harmonic transition-state theory on RPBE//rev-vdW-DF2 run on the reaction cyclo[C(CH2CH3)(SiI2)CHCHCHCH]* → (EtCp)* + SiI2* on Ni/Si-terminated NiSi(111) finished: log10(k_f/s⁻¹) at 200 °C = 9.0, log10(k_f/s⁻¹) at 300 °C = 9.9, log10(k_f/s⁻¹) at 400 °C = 10.5
harmonic transition-state theory on rev-vdW-DF2 run on elementary step NH* + O* → OH* + N* on NbSi2(10-12) with Si termination (remark: this method missed its lab check on barriers; the surface itself rearranges) finished: log10 of the forward reaction rate per site in s⁻¹ at unit coverages and 200 °C = 2.5, log10 of the forward reaction rate per site in s⁻¹ at unit coverages and 300 °C = 4.3, log10 of the forward reaction rate per site in s⁻¹ at unit coverages and 400 °C = 5.6, log10 of the reverse rate constant in s⁻¹ at 300 °C, per site at unit coverages = 11.3
harmonic transition-state theory on rev-vdW-DF2 run on elementary step Ir(CH2CHCH)(CO)3* + * → Ir(CO)3* + CH2CHCH* on Ir(211) (remark: this method missed its lab check on barriers; the barrier may be far too high, as the path may not begin at the reactant's lowest pose; only an estimate, as no saddle converged) finished: log10(k_f/s⁻¹) at 200 °C = 7.2, log10(k_f/s⁻¹) at 300 °C = 8.4, log10(k_f/s⁻¹) at 400 °C = 9.2, log10 of the reverse rate constant in s⁻¹ at 300 °C, per site at unit coverages = -5.9
harmonic transition-state theory on RPBE//rev-vdW-DF2 run on reaction MoH2(EtCp)2* → MoH2(EtCp)* + (EtCp)* on Mo(110) (remark: it probably has a faster way to split) finished: log10(k_f/s⁻¹) at 200 °C = 8.1, log10(k_f/s⁻¹) at 300 °C = 8.9, log10(k_f/s⁻¹) at 400 °C = 9.5, log10 of the reverse rate constant in s⁻¹ at 300 °C, per site at unit coverages = 2.6, log10 of the fraction of gas-phase collisions with the surface that lead to reaction at 300 °C = 0.0
harmonic transition-state theory on optB88-vdW//rev-vdW-DF2 run on CH3CH(CH3)CH(CH3)CH3* dissociation to CH3CH(CH3)C(CH3)CH3* + H* at the (0001) surface of ruthenium (remark: the same calculation in rev-vdW-DF2 missed its lab check on barriers) finished: log10(k_f/s⁻¹) at 200 °C = 3.3, log10(k_f/s⁻¹) at 300 °C = 4.8, log10(k_f/s⁻¹) at 400 °C = 5.9, log10 of the reverse rate constant in s⁻¹ at 300 °C, per site at unit coverages = 7.3, log10 of the fraction of gas-phase collisions with the surface that lead to reaction at 300 °C = -4.0
harmonic transition-state theory on optB88-vdW//rev-vdW-DF2 run on elementary step CF3C(O)O* + * → CF3* + CO2* on Rh(111) (remark: the same calculation in rev-vdW-DF2 missed its lab check on barriers) finished: log10(k_f/s⁻¹) at 200 °C = -5.9, log10(k_f/s⁻¹) at 300 °C = -2.6, log10(k_f/s⁻¹) at 400 °C = -0.2, log10 of the reverse rate constant in s⁻¹ at 300 °C, per site at unit coverages = -5.2
harmonic transition-state theory on optB88-vdW//rev-vdW-DF2 run on elementary step CHCHCH* + * → C2H2* + CH* on Cu(111) (remark: the same calculation in rev-vdW-DF2 missed its lab check on barriers) finished: log10(k_f/s⁻¹) at 200 °C = -4.0, log10(k_f/s⁻¹) at 300 °C = -1.0, log10(k_f/s⁻¹) at 400 °C = 1.1, log10 of the reverse rate constant in s⁻¹ at 300 °C, per site at unit coverages = 7.2
harmonic transition-state theory on rev-vdW-DF2 run on the reaction SiCl3N(CH3)2* → N(CH3)2* + SiCl3* on Si-terminated TaSi2(10-12) (remark: this method missed its lab check on barriers) finished: log10(k_f/s⁻¹) at 200 °C = 0.0, log10(k_f/s⁻¹) at 300 °C = 2.2, log10(k_f/s⁻¹) at 400 °C = 3.7, log10 of the reverse rate constant in s⁻¹ at 300 °C, per site at unit coverages = -4.9, log10 of the fraction of gas-phase collisions with the surface that lead to reaction at 300 °C = -9.7
harmonic transition-state theory on rev-vdW-DF2 run on the reaction CH3CH(CH)NC(CH3)NCH(CH3)CH3* + O* → CH3CH(CH)NC(CH3)NCH(CH2)CH3* + OH* on Co(0001) (remark: this method missed its lab check on barriers) finished: log10 of the forward reaction rate per site in s⁻¹ at unit coverages and 200 °C = -0.1, log10 of the forward reaction rate per site in s⁻¹ at unit coverages and 300 °C = 2.1, log10 of the forward reaction rate per site in s⁻¹ at unit coverages and 400 °C = 3.6, log10 of the reverse rate constant in s⁻¹ at 300 °C, per site at unit coverages = 4.1
harmonic transition-state theory on optB88-vdW//rev-vdW-DF2 run on the reaction Al(CH3CH(CH2)CH3)2(acac)* → Al(CH3CH(CH2)CH3)(acac)* + CH3CH(CH2)CH3* on Al-terminated θ-CuAl2(001), acac: acetylacetonate (remark: the same calculation in rev-vdW-DF2 missed its lab check on barriers; the saddle has no imaginary mode on a rigid slab) finished: log10(k_f/s⁻¹) at 200 °C = 5.4, log10(k_f/s⁻¹) at 300 °C = 6.7, log10(k_f/s⁻¹) at 400 °C = 7.6, log10 of the reverse rate constant in s⁻¹ at 300 °C, per site at unit coverages = 3.1, log10 of the fraction of gas-phase collisions with the surface that lead to reaction at 300 °C = 0.0
harmonic transition-state theory on rev-vdW-DF2 run on the reaction acac* → CH3C(O)CC(CH3)O* + H* on Al/Rh-terminated RhAl(110), acac: acetylacetonate (remark: this method missed its lab check on barriers) finished: log10(k_f/s⁻¹) at 200 °C = 10.0, log10(k_f/s⁻¹) at 300 °C = 10.7, log10(k_f/s⁻¹) at 400 °C = 11.2, log10 of the reverse rate constant in s⁻¹ at 300 °C, per site at unit coverages = 7.2
harmonic transition-state theory on rev-vdW-DF2 run on the reaction AlHCl2* → AlHCl* + Cl* on Al/Co-terminated CoAl(110) (remark: this method missed its lab check on barriers) finished: log10(k_f/s⁻¹) at 200 °C = 11.1, log10(k_f/s⁻¹) at 300 °C = 11.3, log10(k_f/s⁻¹) at 400 °C = 11.5, log10 of the reverse rate constant in s⁻¹ at 300 °C, per site at unit coverages = 8.8, log10 of the fraction of gas-phase collisions with the surface that lead to reaction at 300 °C = 0.0
harmonic transition-state theory on rev-vdW-DF2 run on the reaction AlCl2F* → AlClF* + Cl* on Al-terminated Al3Ta(110) (remark: this method missed its lab check on barriers) finished: log10(k_f/s⁻¹) at 200 °C = 6.2, log10(k_f/s⁻¹) at 300 °C = 7.4, log10(k_f/s⁻¹) at 400 °C = 8.2, log10 of the reverse rate constant in s⁻¹ at 300 °C, per site at unit coverages = 11.9, log10 of the fraction of gas-phase collisions with the surface that lead to reaction at 300 °C = 0.0
harmonic transition-state theory on rev-vdW-DF2 run on surface reaction H2O(ads) + F(ads) → HF(ads) + OH(ads) on W(110) (remark: this method missed its lab check on barriers; a lower minimum lies just before the saddle) finished: log10 of the forward reaction rate per site in s⁻¹ at unit coverages and 200 °C = 8.2, log10 of the forward reaction rate per site in s⁻¹ at unit coverages and 300 °C = 9.0, log10 of the forward reaction rate per site in s⁻¹ at unit coverages and 400 °C = 9.5
harmonic transition-state theory on rev-vdW-DF2 run on reaction Ru(chd)* → Ru* + chd* on Al-terminated RuAl(100), chd: 1,3-cyclohexadiene (remark: this method missed its lab check on barriers; only an estimate, as no saddle converged) finished: log10(k_f/s⁻¹) at 200 °C = -4.6, log10(k_f/s⁻¹) at 300 °C = -1.7, log10(k_f/s⁻¹) at 400 °C = 0.4, log10 of the reverse rate constant in s⁻¹ at 300 °C, per site at unit coverages = 6.9
harmonic transition-state theory on optB88-vdW//rev-vdW-DF2 run on the reaction Co(Cp)* → Co* + (Cp)* on Si-terminated CoSi2(111) precovered with 16.1 Si per nm², 1.12 nm² cell (remark: the same calculation in rev-vdW-DF2 missed its lab check on clean surfaces' barriers) finished: log10(k_f/s⁻¹) at 200 °C = -4.4, log10(k_f/s⁻¹) at 300 °C = -1.4, log10(k_f/s⁻¹) at 400 °C = 0.7, log10 of the reverse rate constant in s⁻¹ at 300 °C, per site at unit coverages = 9.3
harmonic transition-state theory on RPBE//rev-vdW-DF2 run on surface step CH3NH(ads) → CH2NH(ads) + H(ads) on CsCl-structured RuSi(110) with mixed Ru/Si termination finished: log10(k_f/s⁻¹) at 200 °C = 1.5, log10(k_f/s⁻¹) at 300 °C = 3.4, log10(k_f/s⁻¹) at 400 °C = 4.8, log10 of the reverse rate constant in s⁻¹ at 300 °C, per site at unit coverages = 8.1
harmonic transition-state theory on r²SCAN+rVV10//rev-vdW-DF2 run on reaction AlH(N(CH3)2)2* → Al(N(CH3)2)2* + H* on Al-terminated Al3Ti(110) (remark: the same calculation in rev-vdW-DF2 missed its lab check on barriers) finished: log10(k_f/s⁻¹) at 200 °C = 8.6, log10(k_f/s⁻¹) at 300 °C = 9.5, log10(k_f/s⁻¹) at 400 °C = 10.1, log10 of the reverse rate constant in s⁻¹ at 300 °C, per site at unit coverages = 10.1, log10 of the fraction of gas-phase collisions with the surface that lead to reaction at 300 °C = 0.0
harmonic transition-state theory on RPBE//rev-vdW-DF2 run on CH2CO* dissociation to CH2C* + O* at the (111) surface of platinum finished: log10(k_f/s⁻¹) at 200 °C = -14.4, log10(k_f/s⁻¹) at 300 °C = -9.7, log10(k_f/s⁻¹) at 400 °C = -6.5, log10 of the reverse rate constant in s⁻¹ at 300 °C, per site at unit coverages = 0.3, log10 of the fraction of gas-phase collisions with the surface that lead to reaction at 300 °C = -18.2
harmonic transition-state theory on r²SCAN+rVV10//rev-vdW-DF2 run on the reaction CH3I* → CH3* + I* on Si-terminated tetragonal WSi2(112) (remark: the same calculation in rev-vdW-DF2 missed its lab check on barriers) finished: log10(k_f/s⁻¹) at 200 °C = 7.5, log10(k_f/s⁻¹) at 300 °C = 8.3, log10(k_f/s⁻¹) at 400 °C = 8.8, log10 of the reverse rate constant in s⁻¹ at 300 °C, per site at unit coverages = -12.1, log10 of the fraction of gas-phase collisions with the surface that lead to reaction at 300 °C = -1.7
harmonic transition-state theory on optB88-vdW//rev-vdW-DF2 run on AlH3Br* → AlH2Br* + H* on Al/Sc-terminated Al3Sc(111) (remark: the same calculation in rev-vdW-DF2 missed its lab check on barriers; the saddle has no imaginary mode on a rigid slab; the saddle is mainly another motion than the bond's breaking) finished: log10(k_f/s⁻¹) at 200 °C = 11.2, log10(k_f/s⁻¹) at 300 °C = 11.3, log10(k_f/s⁻¹) at 400 °C = 11.3, log10 of the reverse rate constant in s⁻¹ at 300 °C, per site at unit coverages = 7.8
harmonic transition-state theory on rev-vdW-DF2 run on decomposition of *CH2CCCCH2 to *CH2CC and *CH2C over ScSi(010) terminated by both Sc and Si (lattice constants c < a < b) (remark: this method missed its lab check on barriers) finished: log10(k_f/s⁻¹) at 200 °C = -0.5, log10(k_f/s⁻¹) at 300 °C = 1.8, log10(k_f/s⁻¹) at 400 °C = 3.5, log10 of the reverse rate constant in s⁻¹ at 300 °C, per site at unit coverages = 4.1, log10 of the fraction of gas-phase collisions with the surface that lead to reaction at 300 °C = 0.0
harmonic transition-state theory on r²SCAN+rVV10//rev-vdW-DF2 run on surface reaction SiBr3Cl(ads) → SiBr3(ads) + Cl(ads) on C49-TiSi2(021) with Si termination (lattice parameters a < c < b) (remark: the same calculation in rev-vdW-DF2 missed its lab check on barriers) finished: log10(k_f/s⁻¹) at 200 °C = 5.3, log10(k_f/s⁻¹) at 300 °C = 6.5, log10(k_f/s⁻¹) at 400 °C = 7.5, log10 of the reverse rate constant in s⁻¹ at 300 °C, per site at unit coverages = -5.4, log10 of the fraction of gas-phase collisions with the surface that lead to reaction at 300 °C = -7.0
harmonic transition-state theory on rev-vdW-DF2 run on *Ta(NH)Br + *H → *Ta(NH) + *HBr step over N-terminated ε-phase TaN(10-11) (remark: this method missed its lab check on barriers; only an estimate, as no saddle converged) finished: log10 of the forward reaction rate per site in s⁻¹ at unit coverages and 200 °C = -16.8, log10 of the forward reaction rate per site in s⁻¹ at unit coverages and 300 °C = -11.4, log10 of the forward reaction rate per site in s⁻¹ at unit coverages and 400 °C = -7.5